First-principles data

LC-ωPBE run on triclinic AgGeInSTe₃ (space group #1) (remark: doubtful: it includes the strain energy of another functional's geometry) finished: energy of mixing ΔE_mix (reference states: AgInGeS₄ and AgInGeTe₄, both in space group I4̄) = 20.01 meV/atom